First-principles data

Calculations on an isolated pair of neutral B and Tl atoms (lowest electronic state found, relative to the separate atoms) with scalar-relativistic PBE0 (remark: not checked against measurements; lacks spin-orbit coupling, which matters here) yield a potential energy of interaction with the atoms 1.4 Å apart of 8.565 eV, a potential energy of interaction with the atoms 1.5 Å apart of 4.910 eV, a potential energy of interaction with the atoms 1.6 Å apart of 2.457 eV, a potential energy of interaction with the atoms 1.8 Å apart of -0.234 eV and a potential energy of interaction with the atoms 2 Å apart of -1.298 eV.

Calculations on the niobium–platinum neutral-atom pair in isolation (lowest electronic state found, relative to the separate atoms) with scalar-relativistic PBE0 (remark: not checked against measurements; lacks spin-orbit coupling, which matters here) yield a potential energy of interaction with the atoms 1.8 Å apart of -0.353 eV and a potential energy of interaction with the atoms 2 Å apart of -3.468 eV.

With scalar-relativistic Hartree-Fock, we obtain for the zinc–iridium neutral-atom pair in isolation (lowest electronic state found, relative to the separate atoms) (remark: not checked against measurements; lacks spin-orbit coupling, which matters here) a potential energy of interaction with the atoms 1 Å apart of 171.0 eV, a potential energy of interaction with the atoms 1.1 Å apart of 108.3 eV, a potential energy of interaction with the atoms 1.2 Å apart of 69.77 eV, a potential energy of interaction with the atoms 1.3 Å apart of 45.85 eV, a potential energy of interaction with the atoms 1.4 Å apart of 30.43 eV and a potential energy of interaction with the atoms 1.5 Å apart of 20.18 eV.

With scalar-relativistic r2SCAN, we obtain for the neon–tungsten neutral-atom pair in isolation (lowest electronic state found, relative to the separate atoms) (remark: not checked against measurements; lacks spin-orbit coupling, which matters here) a potential energy of interaction with the atoms 0.8 Å apart of 195.8 eV, a potential energy of interaction with the atoms 0.9 Å apart of 121.4 eV, a potential energy of interaction with the atoms 1 Å apart of 77.76 eV, a potential energy of interaction with the atoms 1.1 Å apart of 50.71 eV, a potential energy of interaction with the atoms 1.2 Å apart of 33.62 eV and a potential energy of interaction with the atoms 1.3 Å apart of 21.81 eV.